Computed values

compound	space group	system	functional	volume per atom [Å^3/atom]
Ba2NiSi3	P-62m	spin polarisation off	DFT-PBE	27.5